First-principles data

reaction InHFCl(g) + e⁻ → InHCl⁺(g) + F(g) + 2e⁻; PBE0-D3(BJ)//ωB97X-D3(BJ) (remark: not checked against measurements); thermochemical reaction threshold ΔE(0 K): 12.03 eV
the gas-phase dissociative ionization e⁻ + SnHEt → SnEt + H⁺ + 2 e⁻; CCSD(T)//ωB97X-D3(BJ) (remark: not checked against measurements); thermochemical reaction threshold ΔE(0 K): 16.21 eV
the gas-phase dissociative ionization e⁻ + LuCl → Lu⁺ + Cl + 2 e⁻; r2SCAN-D4//ωB97X-D3(BJ) (remark: not checked against measurements); thermochemical reaction threshold ΔE(0 K): 11.37 eV
gas-phase reaction e + SbS → S⁺ + Sb + 2e; ωB97M-V//ωB97X-D3(BJ) (remark: not checked against measurements); thermochemical reaction threshold ΔE(0 K): 13.99 eV
reaction CH$_{2}$FBr(g) + e⁻ → CH$_{2}$Br⁺(g) + F(g) + 2e⁻; B2GP-PLYP-D3(BJ)//ωB97X-D3(BJ) (remark: this method's mean absolute error is over its lab check's limit); thermochemical reaction threshold ΔE(0 K): 13.16 eV
the gas-phase dissociative electron attachment e⁻ + GeH3Cl → GeH2Cl + H⁻; B2GP-PLYP-D3(BJ)//ωB97X-D3(BJ) (remark: not checked against measurements); thermochemical reaction threshold ΔE(0 K): 2.94 eV
the gas-phase dissociative ionization e⁻ + GeBr2I → GeBr2 + I⁺ + 2 e⁻; CCSD(T)//ωB97X-D3(BJ) (remark: not checked against measurements); thermochemical reaction threshold ΔE(0 K): 11.07 eV
gas-phase reaction e + SO$_{2}$I$_{2}$ → SOI$_{2}$⁺ + O + 2e with rearrangement of the fragment ion; ωB97M-V//ωB97X-D3(BJ) (remark: not checked against measurements); thermochemical reaction threshold ΔE(0 K): 13.31 eV
reaction SbHCl$_{2}$(g) + e⁻ → SbHCl⁺(g) + Cl(g) + 2e⁻; PBE0-D3(BJ)//ωB97X-D3(BJ) (remark: not checked against measurements); thermochemical reaction threshold ΔE(0 K): 11.80 eV
dissociative electron attachment to gas-phase TaH$_{2}$Cl$_{2}$ yielding TaH$_{2}$Cl⁻ + Cl; r2SCAN-D4//ωB97X-D3(BJ) (remark: not checked against measurements; a ground state's spin is unsure); thermochemical reaction threshold ΔE(0 K): 3.99 eV
F⁻ formation from gaseous InF(OH) by electron-induced ion-pair dissociation, leaving In(OH)⁺; B2GP-PLYP-D3(BJ)//ωB97X-D3(BJ) (remark: not checked against measurements); thermochemical reaction threshold ΔE(0 K): 8.55 eV
gas-phase dissociative electron attachment e⁻ + ZrCl2(OEt) → ZrCl(OEt)⁻ + Cl; B2GP-PLYP-D3(BJ)//ωB97X-D3(BJ) (remark: not checked against measurements); thermochemical reaction threshold ΔE(0 K): 4.38 eV
electron-attachment-induced ligand dissociation of gaseous ZnCl$_{2}$(py) into ZnCl$_{2}$⁻ and py, py: pyridine; ωB97M-V//ωB97X-D3(BJ) (remark: not checked against measurements); thermochemical reaction threshold ΔE(0 K): -0.01 eV
gas-phase dissociative electron attachment e⁻ + tBuCl → CH3CClCH3⁻ + CH3, parent molecule: tert-butyl chloride; ωB97M-V//ωB97X-D3(BJ) (remark: not checked against measurements); thermochemical reaction threshold ΔE(0 K): 3.16 eV
gas-phase dissociative ionization e⁻ + MoCl3(OMe) → MoCl3⁺ + OCH3 + 2 e⁻; CCSD(T)//ωB97X-D3(BJ) (remark: not checked against measurements); thermochemical reaction threshold ΔE(0 K): 12.33 eV
gas-phase dissociative electron attachment e⁻ + TiEtCl3 → TiCl3 + C2H5⁻; PBE0-D3(BJ)//ωB97X-D3(BJ) (remark: not checked against measurements); thermochemical reaction threshold ΔE(0 K): 2.42 eV
gas-phase dissociative electron attachment e⁻ + MgCl(NHtBu) → MgCl⁻ + NHtBu; ωB97M-V//ωB97X-D3(BJ) (remark: not checked against measurements); thermochemical reaction threshold ΔE(0 K): 1.73 eV
the gas-phase dissociative ionization e⁻ + CuCl(C2H4) → CuCl⁺ + C2H4 + 2 e⁻; B2GP-PLYP-D3(BJ)//ωB97X-D3(BJ) (remark: not checked against measurements); thermochemical reaction threshold ΔE(0 K): 11.88 eV
dissociative electron capture by gaseous BH$_{2}$(OH$_{2}$) to form the BH$_{2}$⁻ anion and neutral H$_{2}$O; ωB97M-V//ωB97X-D3(BJ) (remark: not checked against measurements; a ground state's spin is unsure; the neutral has a lower form); thermochemical reaction threshold ΔE(0 K): 0.31 eV
gas-phase dissociative ionization e⁻ + SnCl4(PMe3) → SnCl4 + PMe3⁺ + 2 e⁻; r2SCAN-D4//ωB97X-D3(BJ) (remark: not checked against measurements); thermochemical reaction threshold ΔE(0 K): 8.49 eV
gas-phase dissociative electron attachment e⁻ + WO2Me → WO2⁻ + CH3; ωB97M-V//ωB97X-D3(BJ) (remark: not checked against measurements); thermochemical reaction threshold ΔE(0 K): 1.24 eV
dissociative electron attachment to gas-phase Ta(NH$_{2}$) giving NH$_{2}$⁻ and Ta; CCSD(T)//ωB97X-D3(BJ) (remark: not checked against measurements; an atom's spin-orbit lowering may be too small); thermochemical reaction threshold ΔE(0 K): 3.17 eV
gas-phase dissociative ionization e⁻ + ZrH(NHMe)3 → ZrH(NHMe)2⁺ + NHMe + 2 e⁻; ωB97M-V//ωB97X-D3(BJ) (remark: not checked against measurements); thermochemical reaction threshold ΔE(0 K): 9.98 eV
gas-phase ion-pair formation e⁻ + Zr(MeCp)2Me(OMe) → Zr(MeCp)2Me⁺ + OCH3⁻ + e⁻; PBE0-D3(BJ)//ωB97X-D3(BJ) (remark: not checked against measurements); thermochemical reaction threshold ΔE(0 K): 8.30 eV